First-principles data

| Formula | Symmetry | Method | Energy of formation [eV/atom] |
|---|---|---|---|
| Pb₃HgS₄ | R3̄m | PET-MAD-S 1.6 (machine-learned potential) | -0.54 |